With DFT-r2SCAN, we obtain for monoclinic AgCu2O4 (100) in P21, monoclinic a surface energy of 0.97 J/m2.
With DFT-r2SCAN, we obtain for the (112) surface of Ti2Cu2GeSi in P4/nmm a surface energy of 1.62 J/m2.
With r²SCAN+rVV10, we obtain for cubic TlInCl2 (211) in P213, cubic a surface energy of 0.29 J/m2.
Calculations on monoclinic HfZr2C3 (131) in C2/m, monoclinic with DFT-r2SCAN yield a surface energy of 1.77 J/m2.
With DFT-r2SCAN, we obtain for rhombohedral Sr3(AsO4)2 (01-15) in R-3m, rhombohedral a surface energy of 0.75 J/m2.
With DFT-r2SCAN, we obtain for the (021) surface of alpha-AgVO3 in C2/c a surface energy of 0.45 J/m2.
With r²SCAN+U, we obtain for the (001) surface of β-MoO3 in P21/c a surface energy of 0.28 J/m2.
With DFT-r2SCAN, we obtain for the (001) surface of MgPtGa2 in Cmcm a surface energy of 1.14 J/m2.
Calculations on triclinic Hf12O23 (2-11) in P1, triclinic with DFT-r2SCAN yield a surface energy of 1.07 J/m2.
With DFT-r2SCAN, we obtain for monoclinic Y8SnTa3O21 (100) in C2, monoclinic a surface energy of 1.59 J/m2.
With DFT-r2SCAN, we obtain for tetragonal MnFe6Co4Al (001) in P4/nmm, tetragonal a surface energy of 2.30 J/m2.
With DFT-r2SCAN, we obtain for tetragonal Pt2NiAl (212) in P4/mmm, tetragonal a surface energy of 1.99 J/m2.
Calculations on hexagonal Ti2Mo2SnC3 (0001) in P63/mmc, hexagonal with DFT-r2SCAN yield a surface energy of 1.14 J/m2.
Calculations on orthorhombic GaTi2Sn8TaO16 (100) in C222, orthorhombic with r²SCAN+U yield a surface energy of 0.28 J/m2.
With r²SCAN+rVV10, we obtain for tetragonal MgZr4Pt4Au2Pb4Sn (112) in I-4, tetragonal (remark: may be polar) a surface energy of 1.52 J/m2.
Calculations on orthorhombic Nd3Ni2In2Sn5 (100) in Cmmm, orthorhombic (spin-unpolarized) with DFT-r2SCAN yield a surface energy of 0.89 J/m2.